Crystal & Space group & Theory & Result \\
\hline
MgNi$_{6}$In$_{5}$ & Immm, #71 & r2SCAN meta-GGA & states at the Fermi level per eV per atom of its element (Ni 3d) 0.55; states at the Fermi level per eV per atom of its element (In 5s) 0.051; states at the Fermi level per eV per atom of its element (In 5p) 0.27 \\
CaZr4Se8 & R-3m & r²SCAN+rVV10 & states at the Fermi level per eV per atom of its element (Ca 3d) 0.14; states at the Fermi level per eV per atom of its element (Zr 4d) 0.87; states at the Fermi level per eV per atom of its element (Se 4p) 0.097 \\
TaV & Cmcm, #63 & r2SCAN meta-GGA & states at the Fermi level per eV per atom of its element (Ta 5d) 0.40; states at the Fermi level per eV per atom of its element (V 3d) 0.77 \\
Zr$_{3}$Ir$_{2}$Sn$_{3}$ & P$\bar{6}$2m, #189 & r2SCAN meta-GGA & states at the Fermi level per eV per atom of its element (Zr 4d) 0.75; states at the Fermi level per eV per atom of its element (Ir 5d) 0.60; states at the Fermi level per eV per atom of its element (Sn 5s) 0.054; states at the Fermi level per eV per atom of its element (Sn 5p) 0.26 \\